Simulation summary

## luzonite Ga3AlAs4 in P-43m, interstitial Ta atom (Ta_i), ordered alloy
r2SCAN with HSE06 band edges results
remark: a lower state may be missing
maximum stable charge state, q_max: 2 e